DFT results

Within DFT (PBE), a neutral O vacancy (site 3 of 3) in Sr2HfO4 (P42/ncm) (28-atom cell, from the pure elements) (remark: doubtful: it includes the strain energy of another functional's geometry) is found to have a formation energy of 6.7 eV.
Neutral sulfur on the selenium site (S_Se) in ordered CdS0.5Se0.5 (P-4m2, no. 115) (32-atom supercell, referenced to the pure elements) was studied in DFT (PBE), where its formation energy equals -0.1 eV.